First-principles data

alpha-calcium fluoride
functional: r²SCANh
computed bandgap energy: 9.0 eV
measured: band gap = 12.2 eV (fluorite, low temperature)

CuAlSTe (space group I212121)
functional: revM11
computed bandgap energy: 6.4 eV

Sc2TaC2 (space group C2/c)
functional: r²SCAN
computed bandgap energy: 0.0 eV

ScY2Ga2N5 (space group R3m), on the lattice of ScIn2Ga2N5
functional: mBEEF
computed bandgap energy: 2.1 eV

CaHgI2 (space group R-3m), +1.5% biaxial strain in the (11-20) plane
functional: HSE06
computed bandgap energy: 4.1 eV

BiSb3S6 (space group Pm)
functional: HSE06+D3(BJ)
computed bandgap energy: 1.0 eV

wurtzite BeS (space group P63mc), +1% biaxial strain in the (0001) plane
functional: HSE06
computed bandgap energy: 4.8 eV
measured: unstrained BeS (F-43m): band gap = 5.5 eV

In3AlSb3As (space group Cm), -1.5% uniaxial strain along [100]
functional: r²SCAN
computed bandgap energy: 0.4 eV

Sn2Pb3Se2Te3 (space group R3m)
functional: revPBE0
computed bandgap energy: 1.2 eV

BeCd2SeTe2 (space group Imm2)
functional: evGW@r²SCAN
computed bandgap energy: 2.2 eV

Na2CuAg3Cl6 (space group C2), -3.6% biaxial strain in the (100) plane
functional: r²SCAN
remark: doubtful: the cell's symmetry or starting geometry may have kept it from a lower structure
computed bandgap energy: 1.3 eV

NbW3 (space group P4/mmm)
functional: HSE06
computed bandgap energy: 0.0 eV

MgScTiCSn (space group Pmmm), +0.75% uniaxial strain along [010]
functional: PBEsol+DMFT
computed bandgap energy: 0.0 eV

YSc2Al2N5 (space group Cm)
functional: B3PW91
computed bandgap energy: 2.0 eV

RbVOBrCl3 (space group P1)
functional: HSE06
computed bandgap energy: 2.3 eV

CdSiN2 (space group R-3m)
functional: HSE03
computed bandgap energy: 0.0 eV